DFT results

| Formula | Case | Theory | Remark | Standard Gibbs energy change (ΔG°, 25 °C) [kJ mol⁻¹] |
|---|---|---|---|---|
| aqueous conversion of [VO2(H2PO4)(OH)]⁻ (tetrahedral, singlet, ligand bound by 1 phosphoryl O, protonated at phosphoryl O ×2) to [VO2(HPO4)(H2O)]⁻ (trigonal bipyramidal, singlet, ligand bound by 2 phosphoryl O, protonated at phosphoryl O) | balanced by liquid water; ligand, in any protonation state: phosphate | PBE0-D3(BJ)/SMD//B3LYP-D4 with no outer waters | not checked against measurements | 15.9 |
| aqueous conversion of [Pt(SO4)(H2O)3] (square planar, singlet, ligand bound by 1 sulfuryl O) to [Pt(SO4)(H2O)2] (square planar, singlet, ligand bound by 2 sulfuryl O) | balanced by liquid water; ligand, in any protonation state: sulfate | LC-ωPBE-D3(BJ)/SMD//B3LYP-D4 with no outer waters | not checked against measurements | 10.7 |
| aqueous conversion of [Y(C2H4NO2)(H2O)6]²⁺ (dodecahedral, singlet, ligand bound by 1 amine N and 1 carboxyl O) to [Y(C2H5NO2)(OH)(H2O)7]²⁺ (capped square antiprismatic, singlet, ligand bound by 1 carboxyl O, protonated at amine N) | balanced by liquid water; ligand, in any protonation state: glycinate | ωB97M-V/SMD//B3LYP-D4 with no outer waters | not checked against measurements | 31.9 |
| aqueous conversion of [CrF2(H2O)3] (square pyramidal, quintet) to [CrF2(H2O)2] (square planar, quintet) | balanced by liquid water | PBE0-D3(BJ)/SMD//B3LYP-D4 with no outer waters | not checked against measurements | -5.4 |
| aqueous conversion of [Zn(C2H3O2)(OH)(H2O)3] (trigonal bipyramidal, singlet, ligand bound by 1 carboxyl O) to [Zn(C2H3O2)(OH)(H2O)2] (tetrahedral, singlet, ligand bound by 1 carboxyl O) | balanced by liquid water; ligand, in any protonation state: acetate | ωB97M-V/SMD//B3LYP-D4 with 12 explicit outer waters and a learned potential's vibrations | not checked against measurements; unsure by about 10 kJ/mol | 13.0 |
| aqueous conversion of [Co(C2H3O2)(H2O)5]²⁺ (octahedral, singlet, ligand bound by 1 carboxyl O) to [Co(C2H4O2)(OH)(H2O)4]²⁺ (octahedral, quintet, ligand bound by 1 carboxyl O, protonated at carboxyl O) | balanced by liquid water; ligand, in any protonation state: acetate | PBE0-D3(BJ)/SMD//B3LYP-D4 with no outer waters | not checked against measurements | 6.7 |
| the aqueous conversion of [Cu(C4H4NO2)(H2O)4]⁺ (square pyramidal, doublet, ligand bound by 1 amide N) to [Cu(C4H4NO2)(H2O)3]⁺ (square planar, doublet, ligand bound by 1 amide N) | balanced by liquid water; ligand, in any protonation state: succinimidate | ωB97M-V/SMD//B3LYP-D4 with no outer waters | not checked against measurements | 10.6 |
| the aqueous conversion of [VOF2(OH)(H2O)2] (distorted octahedral, singlet) to [VOF2(OH)(H2O)] (square pyramidal, singlet) | balanced by liquid water | r2SCAN-D4/SMD//B3LYP-D4 with no outer waters | not checked against measurements | 4.0 |
| aqueous conversion of [Cr(C2H8N2)(H2O)4]³⁺ (octahedral, quartet, ligand bound by 2 amine N) to [Cr(C2H9N2)(OH)(H2O)4]³⁺ (octahedral, quartet, ligand bound by 1 amine N, protonated at amine N) | balanced by liquid water; ligand, in any protonation state: ethylenediamine | ωB97M-V/SMD//B3LYP-D4 with no outer waters | not checked against measurements | 4.8 |
| aqueous conversion of [Pd(C6H4N3)(H2O)3]⁺ (square planar, singlet, ligand bound by 1 ring N) to [Pd(C6H5N3)(OH)(H2O)2]⁺ (square planar, singlet, ligand bound by 1 ring N, protonated at ring N) | balanced by liquid water; ligand, in any protonation state: benzotriazole | ωB97M-V/SMD//B3LYP-D4 with 12 explicit outer waters and a learned potential's vibrations | not checked against measurements; unsure by about 10 kJ/mol | 0.0 |
| aqueous conversion of [MnCl3(H2O)2]⁻ (trigonal bipyramidal, sextet) to [MnCl3(H2O)]⁻ (tetrahedral, sextet) | balanced by liquid water | PBE0-D3(BJ)/SMD//B3LYP-D4 with no outer waters | not checked against measurements | -7.3 |
| aqueous conversion of [Fe(NO3)2(H2O)4]⁺ (octahedral, sextet, ligand bound by 2 O) to [Fe(NO3)2(H2O)4]⁺ (dodecahedral, sextet, ligand bound by 4 O) | ligand, in any protonation state: nitrate | r2SCAN-D4/SMD//B3LYP-D4 with no outer waters | not checked against measurements | -5.5 |